DFT results

ordered Hf0.25Zr0.75N (R-3m), neutral hafnium-site vacancy (V_Hf); r²SCAN with the RPA's correction; formation energy of a neutral Hf vacancy including the random phase approximation correction 2.63 eV